compound	system	theory	remark	result
P on Si's site with added H near the interface of nitrided SiO2 on the polar faces of 4H-SiC	3.3 Å deep on the 4H-SiC side of interface 1, nitrided SiO2/Si-face 4H-SiC(0001)	HSE06	one site in one model; the passivant doesn't stay bonded at the defect; its depth differs with its charge; not checked against measurements	BE vs. free H atom (E_F at 4H-SiC VB edge, positive = bound) 1.52 eV
Sn substituting for Ga, with H added, near the a-HfO2/a-InGa3Zn2O8 interface	1.2 Å from interface 1 on the amorphous InGa3Zn2O8 side	HISS	one site in one model; includes a wider rearrangement of the stack; not checked against measurements	binding energy of H relative to a free H atom (positive if bound), charge state +1 before and after binding 1.10 eV; binding energy of H relative to a free H atom (positive if bound), Fermi level at the VBM of amorphous InGa3Zn2O8 6.35 eV; binding energy E_b referenced to an isolated H atom, positive for a bound state, for the Fermi level at the middle of the amorphous InGa3Zn2O8 band gap 4.44 eV; energy released on binding a free H atom, with the Fermi level at the conduction-band minimum of amorphous InGa3Zn2O8 2.54 eV
N_O accompanied by added H near the interface of an a-SiO2 layer on a-InGaZnO4 (model #2)	6.4 Å from interface 1 on the amorphous InGaZnO4 side	r²SCAN	one site in one model; includes a wider rearrangement of the stack; an unsure charge correction; its depth differs with its charge; not checked against measurements	binding energy of H relative to a free H atom (positive if bound), charge state +5 before and after binding 4.38 eV; binding energy of H relative to a free H atom (positive if bound), Fermi level at the VBM of amorphous InGaZnO4 4.38 eV
B_Si with additional H near the SiO2/Si(001) interface of model 3	3.5 Å from interface 1 on the Si side	r²SCAN	one site in one model; not checked against measurements	binding energy of H relative to a free H atom (positive if bound), charge state -1 before and after binding 1.98 eV; binding energy E_b with respect to a free H atom (E_F at the Si VBM, E_b > 0 if bound) 2.67 eV; energy required to remove H as a free atom with E_F at the center of the Si bandgap 2.29 eV; binding energy relative to an isolated H atom with the Fermi level at the Si conduction band minimum (positive = bound) 1.98 eV
As on Ga's site with added H near the interface of Al2O3 on cation-terminated In0.5Ga0.5As(001)	3.1 Å into the In0.5Ga0.5As from interface 1, the upper cation-terminated (001) face of In0.5Ga0.5As against Al2O3	HISS	one site in one model; the defect moves or rebonds away from this site; its depth differs with its charge; not checked against measurements	binding energy of H relative to a free H atom (positive if bound), charge state 0 before and after binding 1.59 eV
In vacancy with added H near the amorphous HfO2/amorphous In2O3 interface	3.0 Å from interface 1 on the amorphous In2O3 side	HISS	one site in one model; includes a wider rearrangement of the stack; its depth differs with its charge; not checked against measurements	binding energy of H relative to a free H atom (positive if bound), charge state +1 before and after binding 4.05 eV
H-decorated V_O near the interface between the (100) face of orthorhombic Hf0.5Zr0.5O2 and amorphous SiO2	1.9 Å from interface 1 on the amorphous SiO2 side	r²SCAN	one site in one model; the defect moves or rebonds away from this site; a nearby site is lower; a lower state of another sort isn't counted; the passivant doesn't stay bonded at the defect; not checked against measurements	binding energy (positive if bound) relative to a free H atom (Fermi level at the VBM of orthorhombic Hf0.5Zr0.5O2) 4.48 eV
H-decorated O vacancy close to the interface of HfO2 on Si(001)	a-HfO2 region, 6.5 Å from interface 1 (top face of Si(001) facing HfO2)	r²SCAN	one site in one model; a lower structure may be missing; not checked against measurements	binding energy E_b with respect to a free H atom (E_F at the Si VBM, E_b > 0 if bound) 3.15 eV; energy required to remove H as a free atom with E_F at the center of the Si bandgap 3.53 eV
substitutional As on the Si sublattice with added H, near the interface of HfO2/SiO2 on Si0.75Ge0.25(001) with the in-plane lattice constant of Si	3.1 Å inside Si0.75Ge0.25 from interface 1, the top Si0.75Ge0.25 (001) surface capped by SiO2	r²SCAN	one site in one model; not checked against measurements	binding energy of H relative to a free H atom (positive if bound), charge state +1 before and after binding 1.02 eV
an O vacancy with added H near the interface of amorphous ZrO2 on amorphous Al2O3	5.4 Å into the amorphous ZrO2 from interface 1	HSE06	one site in one model; a lower structure may be missing; the passivant doesn't stay bonded at the defect; includes a wider rearrangement of the stack; not checked against measurements	binding energy of H relative to a free H atom (positive if bound), Fermi level at the VBM of amorphous ZrO2 5.39 eV; binding energy E_b referenced to an isolated H atom, positive for a bound state, for the Fermi level at the middle of the amorphous ZrO2 band gap 2.85 eV
an O vacancy with added H near the interface of Al2O3 on In-terminated InAs(001)	0.4 Å into the amorphous Al2O3 from interface 1, the upper cation-terminated (001) face of InAs against Al2O3	r²SCAN	one site in one model; not checked against measurements	binding energy of H relative to a free H atom (positive if bound), charge state 0 before and after binding 2.31 eV
C substituting for O, with H added, near the a-HfO2/a-InGaZn4O7 interface	0.2 Å from interface 1 on the amorphous HfO2 side	r²SCAN	one site in one model; its depth differs with its charge; not checked against measurements	binding energy of H relative to a free H atom (positive if bound), charge state -1 before and after binding 3.80 eV